| Compound | Symmetry | Case | Method | Remark | Principal ²⁹Si hyperfine value (smallest in size) [MHz] | Principal ²⁹Si hyperfine value (middle in size) [MHz] | Principal ²⁹Si hyperfine value (largest in size) [MHz] |
|---|---|---|---|---|---|---|---|
| Si | - | V_Si–Liᵢ, charge +1, spin 1, about C3v symmetry, nucleus: Si with 4 Si at 2.36 Å, 5.82 Å from the atom with the most spin, mean of 3 alike | HSE06 hybrid DFT | the isotropic part lacks core polarization | -3.41 | -3.68 | -6.48 |
| 4H-SiC | No. 186 | Mg_Si–N_C, 4H polytype, charge +1, spin 1, on the hexagonal site of C and the quasi-cubic site of Si, about Cs symmetry, nucleus: Si with 4 C at 1.85 to 1.88 Å, 1.85 Å from the atom with the most spin, mean of 2 alike, the lower in isotropic coupling's size of 2 such | HSE06 hybrid DFT | the isotropic part lacks core polarization | 11.2 | 12.5 | 13.0 |